First-principles data

C12H11NO7 in #2 by DFT-HSE06 => calculated least direct gap 3.60 eV, calculated band gap with spin-orbit coupling 3.60 eV
V12FeCo3 in Pmmm by DFT-r2SCAN => electrons per atom (filled shells, V 3d) 4.0, band centre from the Fermi level (filled shells, V 3d) -1.87 eV, electrons per atom (filled shells, Fe 3d) 6.8, band centre from the Fermi level (filled shells, Fe 3d) -2.24 eV, electrons per atom (filled shells, Co 3d) 7.8, band centre from the Fermi level (filled shells, Co 3d) -2.29 eV
NiScS2 in #156 by DFT-r2SCAN => states at the Fermi level per eV per atom of its element (Ni 3d) 1.33, states at the Fermi level per eV per atom of its element (Sc 3d) 0.22, states at the Fermi level per eV per atom of its element (S 3p) 0.25
K2Th(AsO4)2 in P21/c by DFT-r2SCAN => distance to the next valence band 0.00 eV
ZrGeTe3 in #62 by r2SCAN+rVV10 => shear modulus 14.1 GPa, Young's modulus 34.9 GPa, Poisson ratio 0.24, density 5.71 g/cm³, hydrostatic bulk modulus 20.5 GPa, universal anisotropy index 1.4
Sc3Ru3SiP2 in #189 by DFT-r2SCAN => electrons per atom (filled shells, P 3p) 3.9, band centre from the Fermi level (filled shells, P 3p) -4.19 eV
CuMn3Cl8 in #12 by r2SCAN+U+rVV10 => net magnetic moment 0.00 μB/atom
Sr6YAl(BO3)6 in R-3 by DFT-HSE06 => calculated least direct gap 6.85 eV, calculated band gap with spin-orbit coupling 6.82 eV
RbHgF in #129 by DFT-HSE06 => calculated least direct gap 1.94 eV, calculated band gap with spin-orbit coupling 1.40 eV, calculated least direct gap with spin-orbit coupling 1.81 eV
Sr2Pt4Sn3Ge in #115 by DFT-r2SCAN => field gradient Vzz (Sr) 0.65 ×10²¹ V/m², field gradient's asymmetry (Sr) 0.52, quadrupole coupling size (Sr) 4.83 MHz, highest NQR line (Sr) 0.787 MHz, field gradient Vzz (Ge) -6.29 ×10²¹ V/m², field gradient's asymmetry (Ge) 0.00
MgTiAgAu in #216 by DFT-r2SCAN => colour CIELAB (L*) 74, colour CIELAB (a*) -1, colour CIELAB (b*) 6, colour CIELAB (C*) 6
NaCuCoO4 in #10 by r2SCAN+U => permittivity at 633 nm (ε1) 3.6, permittivity at 633 nm (ε2) 9.4